Task: estimate the r²SCAN+rVV10 result for monoclinic (P21/c) HfO2 with Y on 12.5% of the cation sites and compensating vacancies on 3.12% of the O sites, with the dopants clustered on neighbouring sites (supercell of Hf28Y4O62, σij = 0 for all components).
Answer: density 9.388 g/cm³ and effective polar phonon frequency 338 cm-1

Q: What does r²SCAN+rVV10 give for ZrO2:La (6.25 cat%) in the monoclinic P21/c phase with compensating V_O on 1.56% of sites (epitaxially strained to the (001) plane of the polar phase at +3% biaxial strain, in its own lowest-energy orientation, single Zr30La2O63 SQS)?
A: The density is 5.749 g/cm³ and the effective polar phonon frequency is 323 cm-1.

Q: What does r²SCAN+rVV10 give for polar orthorhombic (Pca21) ZrO2 with Y on 3.12% of the cation sites, Ga on 3.12% of the cation sites and compensating vacancies on 1.56% of the O sites (stress-free, one quasi-random Zr30YGaO63 cell)?
A: The density is 5.962 g/cm³ and the effective polar phonon frequency is 292 cm-1.

Q: What does r²SCAN+rVV10 give for the polar Pca2₁ phase of HfO2 with 6.25 cat.% Si ((111) thin film under +1% biaxial strain, one quasirandom Hf30Si2O64 supercell)?
A: The density is 10.032 g/cm³ and the effective polar phonon frequency is 282 cm-1.

Task: estimate the r²SCAN+rVV10 result for wurtzite GaN alloyed with Mg and Si at 16.7% and 16.7% of the cation sites, respectively (stress-free, Ga32Mg8Si8N48 SQS supercell, one configuration).
Answer: density 5.172 g/cm³, effective polar phonon frequency (perpendicular to c) 564 cm-1 and effective polar phonon frequency (along c) 540 cm-1

Q: What does r²SCAN+rVV10 give for wurtzite GaN with Mg on 8.33% of the cation sites and Hf on 8.33% of the cation sites (stress-free, one quasi-random Ga40Mg4Hf4N48 cell)?
A: The density is 6.310 g/cm³, the effective polar phonon frequency (perpendicular to c) is 544 cm-1 and the effective polar phonon frequency (along c) is 486 cm-1.

Q: What does r²SCAN+rVV10 give for polar o-HfO2 with 6.25% of the cations replaced by La and 1.56% of the O sites left vacant as compensation ((111) thin film under +1% biaxial strain, one quasirandom Hf30La2O63 supercell)?
A: The density is 10.082 g/cm³ and the effective polar phonon frequency is 285 cm-1.

Task: estimate the r²SCAN+rVV10 result for tetragonal (P42/nmc) HfO2:Ba with Ba at a cation-site fraction of 3.12% and compensating V_O at an O-site fraction of 1.56% (epitaxially strained to the (111) plane of the polar phase at +3% biaxial strain, in its own lowest-energy orientation, single Hf31BaO63 SQS) (remark: the tetragonal cell is distorted, and is tetragonal only on average).
Answer: density 10.093 g/cm³ and effective polar phonon frequency 265 cm-1